First-principles data

Y3AlO6 (space group Cmc2_1, orthorhombic), free carriers (electrons)
functional: HSE06 with spin–orbit coupling
peak thermoelectric power factor per relaxation time at room temperature: 6.6 ×10¹⁰ W/(m K² s)
peak thermoelectric power factor per relaxation time at 600 K: 16 ×10¹⁰ W/(m K² s)
peak thermoelectric power factor per relaxation time at 900 K: 21 ×10¹⁰ W/(m K² s)